1. NaGaCr$_2$O$_4$ [I-42m, No. 121]: r2SCAN+U formation energy -1.9 eV per atom
2. V7Ni [Pm-3]: DFT-r2SCAN density 6.65 g/cm³, energy above competing phases 17 meV/atom, cohesive energy 4.74 eV/atom, states at Fermi level 1.24 per eV per atom
3. YCo$_3$Ag$_3$ [I4/mmm, No. 139]: DFT-r2SCAN (remark: the magnetic order is undecided) largest atomic moment 1.93 μB, magnetisation 0.47 T, size of the spin polarisation at Fermi level 57 %, lead of parallel spins over the best other order 2 meV per magnetic atom
4. BaVAg$_6$ [P2$_1$/m, No. 11]: DFT-r2SCAN largest atomic moment 1.82 μB, magnetisation 0.00 T, size of the spin polarisation at Fermi level 0.00 %
5. TeO$_3$ [Pm-3m, No. 221], spin-unpolarized: DFT-r2SCAN density 5.46 g/cm³, cohesive energy 3.44 eV/atom, states at Fermi level 0.239 per eV per atom; vs experiment: TeO3 (α): density 5.08 g/cm³
6. In$_2$NbO$_5$ [Cc, No. 9]: DFT-r2SCAN magnetic moment 0.0 μB per atom
7. NiIn$_2$Sb$_3$ [P6$_3$/mmc, No. 194]: r2SCAN+rVV10 formation energy 0.0 eV per atom
8. KNa$_2$MnGa$_2$O$_6$(OH)$_4$ [P1, No. 1]: DFT-HSE06 calculated band gap 2.2 eV
9. SnNbO3 [C2/c]: r2SCAN+rVV10 volume 14 Å³ per atom
10. Cr$_5$B$_4$ [Pnma, No. 62]: DFT-r2SCAN density 6.30 g/cm³, energy above competing phases 88 meV/atom, cohesive energy 4.98 eV/atom, states at Fermi level 0.61 per eV per atom
11. CoMn$_4$FeN$_4$ (010) [Cmmm, No. 65]: DFT-r2SCAN work function 3.5 eV
12. Zr$_8$CoPd$_6$Au$_2$Pb$_8$ (100) [P-42m, No. 111]: DFT-PBEsol surface energy 1.4 J/m²
13. LaY$_3$O$_6$ [Ia-3, No. 206], spin-unpolarized: r2SCAN+rVV10 volume 16 Å³ per atom
14. Co$_5$Ni$_2$ [C2/m, No. 12]: DFT-r2SCAN magnetic moment 1.5 μB per atom
15. YbMg11Ni4O16 [I4/mmm]: DFT-r2SCAN largest atomic moment 1.50 μB, magnetisation 0.00 T, size of the spin polarisation at Fermi level 0.00 %, lead of parallel spins over the best other order -144 meV per magnetic atom
16. ScSn2SbS6 [P1]: HSE06+D3 magnetic moment 0.0 μB per atom
17. Tm8Te [P-62m]: DFT-r2SCAN shear modulus 35.1 GPa, Young's modulus 85 GPa
18. Zr2GaMn2YN6 [Cm, No. 8]: DFT-r2SCAN largest altermagnetic splitting 0.24 eV, mean altermagnetic splitting 0.045 eV, lead of the best altermagnetic order over the best other 13.7 meV per magnetic atom
19. CoPd2CuGe2 [Pmn21], (001) surface, no spin: DFT-r2SCAN surface energy 1.4 J/m²
20. NaFeO$_3$ [R-3, No. 148]: DFT-r2SCAN shear modulus 50 GPa, Young's modulus 128 GPa
21. Cu3VO5 [P2/m]: r2SCAN+U density 5.70 g/cm³, energy above competing phases 23 meV/atom, states at Fermi level 0.02 per eV per atom
22. Ba$_2$VO$_4$ [P2$_1$/c, No. 14]: r2SCAN+U spin polarisation of a current along its best direction 0.00 %, largest altermagnetic splitting 0.00 eV, mean altermagnetic splitting 0.000 eV, lead of the best altermagnetic order over the best other -1.3 meV per magnetic atom
23. Sr$_4$VO$_6$ [I4/mmm, No. 139]: DFT-HSE06 volume 15 Å³ per atom
24. AlB$_3$C$_3$ [Pnma, No. 62]: a learned potential, on a structure that the potential relaxed and DFT didn't volume by a learned potential, on a structure that it relaxed and DFT didn't 9.24 Å³ per atom, formation energy by a learned potential, on a structure that it relaxed and DFT didn't -0.037 eV per atom, energy above rivals by a learned potential, on a structure that it relaxed and DFT didn't 112 meV per atom
25. Mg$_2$Cd$_3$S$_5$ [Imm2, No. 44]: an optimally tuned hybrid (PBE-based, with a spin-orbit correction) calculated excess of the least direct gap over the band gap, by the optimally tuned hybrid 0.00 eV
26. Ti2MoFe6 [P63/mmc]: DFT-r2SCAN magnetic moment 1.4 μB per atom
27. SrAl3B [Cmmm]: DFT-r2SCAN volume 20 Å³ per atom
28. TiAsH [P-6m2, No. 187]: DFT-r2SCAN volume 12 Å³ per atom
29. ZnCo2MnO4 [I-42m]: r2SCAN+U density 5.15 g/cm³, energy above competing phases 15 meV/atom
30. BaCr$_2$Te$_4$ [P2/c, No. 13]: DFT-r2SCAN (remark: the magnetic order is undecided) magnetic moment 0.0 μB per atom
31. Ga$_2$TeF$_4$ [Pmma, No. 51]: r2SCAN+rVV10 density 4.86 g/cm³, energy above competing phases 128 meV/atom, cohesive energy 3.94 eV/atom, states at Fermi level 0.02 per eV per atom
32. Y$_2$Mn$_2$Ni [Cmce, No. 64]: DFT-r2SCAN volume 21 Å³ per atom